Cu2Al2SeS3 (C2), (110) surface, ending in S over Al, from the bulk band edges / r2SCAN / electron affinity (EA) 3.45 eV
Bi2O2(SeO4) (Ccce), (011) surface, ending in O over Bi, from the bulk band edges / HSE06 / electron affinity (EA) 3.73 eV
Sr3SbP (Pnma), (010) surface, ending in half a plane of SrSb over Sr, from the bulk band edges / HSE06 / electron affinity (EA) 2.30 eV
Ba2NiF6 (I4/mmm), (001) surface, ending in NiF2 over F, from the bulk band edges / HSE06 / electron affinity (EA) 0.94 eV
zinc tin phosphide (ZnSnP2) (#115), (001)-oriented surface, terminated by a half-occupied layer of Zn over P, from the bulk band edges / HSE06 / electron affinity (EA) 3.74 eV; vs measured: ZnSnP2 (chalcopyrite, I-42d): electron affinity 4.25 eV
strontium gallium oxide (SrGa4O7) (#15), (31-1)-oriented surface, terminated by O over GaO, from the bulk band edges / HSE06 / electron affinity (EA) 3.51 eV
strontium manganese iridium oxide (SrMnIrO6) (#149), (0001)-oriented surface, terminated by a half-occupied layer of Sr over 3 O, from the bulk band edges / HSE06 / electron affinity (EA) 2.59 eV
ordered Hf0.25Ti0.75O2 (#2), (010)-oriented surface, terminated by O over O, O, O and Hf, from the bulk band edges / HSE06 / electron affinity (EA) 4.32 eV
brannerite-type ZnV2O6 (C2/m), (100) surface, ending in half a plane of Zn over O, from the bulk band edges / r2SCAN / electron affinity (EA) 5.04 eV
CuB2F8 (#12), (010)-oriented surface, terminated by 2 F over CuB2F4, from the bulk band edges / r²SCAN+rVV10 / electron affinity (EA) 7.12 eV
Pr4N2Te3 (#62), (001)-oriented surface, terminated by Te over Pr, from the bulk band edges / HSE06 (remark: 4f levels left out) / electron affinity (EA) 3.07 eV
C12H12CdN12 (#2), (001)-oriented surface, terminated by H (out of CH) over N, C, H, C, NH, H, C, NH, C, H, H, C, NH, C, H, NH, C, H, C, N, N, CH and C, from the bulk band edges / r²SCAN+rVV10 / electron affinity (EA) 1.64 eV
CoBF5 (#15), (110)-oriented surface, terminated by F over BF, from the bulk band edges / HSE06 / electron affinity (EA) 4.13 eV
calcium niobium molybdenum oxide (Ca2NbMoO6) (#12), (100)-oriented surface, terminated by Ca2O2 over 2 O, from the bulk band edges / HSE06 / electron affinity (EA) 0.96 eV
calcium zinc nitride (Ca2ZnN2) (#139), (101)-oriented surface, terminated by Ca over N, from the bulk band edges / HSE06 / electron affinity (EA) 0.72 eV
ordered Mg0.5Hg0.5SnAs2 (#82), (110)-oriented surface, terminated by MgSnAs2 over HgSnAs2, from the bulk band edges / HSE06 / electron affinity (EA) 4.69 eV
PbFCl-type SmOCl, (001)-oriented surface, terminated by Cl over Sm, from the bulk band edges / r2SCAN (remark: 4f levels left out) / electron affinity (EA) 2.29 eV
SnO5S (#15), (110)-oriented surface, terminated by O over OS, from the bulk band edges / r2SCAN / electron affinity (EA) 6.12 eV
Ag2GeS3 (Cmc21), (010) surface, ending in Ag2S over Ge, from the bulk band edges / HSE06 / electron affinity (EA) 4.58 eV
iron aluminum silicide (Fe3Al2Si3) (#2), (010)-oriented surface, terminated by Si over Al, from the bulk band edges / r2SCAN / electron affinity (EA) 4.23 eV
rubidium antimonide (RbSb2) (#12), (20-1)-oriented surface, terminated by Rb over Sb, from the bulk band edges / r²SCAN+rVV10 / electron affinity (EA) 2.18 eV
BaGe2F6 (#15), (11-1)-oriented surface, terminated by F over Ge (out of GeF), F (out of GeF), F and Ge, from the bulk band edges / r2SCAN / electron affinity (EA) 2.08 eV
SrZnPF (P4/nmm), (100) surface, ending in SrZnPF over SrZnPF, from the bulk band edges / r2SCAN / electron affinity (EA) 2.65 eV
calcium tantalum oxide (Ca4Ta2O9) (#14), (10-3)-oriented surface, terminated by Ca2Ta2O5 over O, from the bulk band edges / r2SCAN / electron affinity (EA) 1.97 eV
cesium potassium iron oxide (Cs2K4Fe2O5) (#12), (11-1)-oriented surface, terminated by Cs over K, from the bulk band edges / HSE06 / electron affinity (EA) -0.72 eV
Ba6Si2O (#14), (010)-oriented surface, terminated by Ba over Ba and Si, from the bulk band edges / HSE06 / electron affinity (EA) 1.64 eV
β-In2S3, (112)-oriented surface, terminated by a half-occupied layer of InS2 over InS2 and S, from the bulk band edges / r2SCAN / electron affinity (EA) 5.18 eV
cadmium beryllium sulfide (CdBeS2) (#26), (010)-oriented surface, terminated by Cd over S, from the bulk band edges / HSE06 / electron affinity (EA) 3.04 eV
BaNi2S4 (P21/m), (001) surface, ending in half a plane of BaS over S, from the bulk band edges / HSE06 / electron affinity (EA) 3.20 eV
ordered Cd0.5Zn0.5Se (#62), (015)-oriented surface, terminated by CdSe over Se, from the bulk band edges / r²SCAN+rVV10 / electron affinity (EA) 4.30 eV
Sc2GeS4 (#62), (102)-oriented surface, terminated by Ge over 2 S, from the bulk band edges / HSE06 / electron affinity (EA) 4.36 eV
RbReO4 (I41/a), (101) surface, ending in Rb over O, from the bulk band edges / r2SCAN / electron affinity (EA) 2.11 eV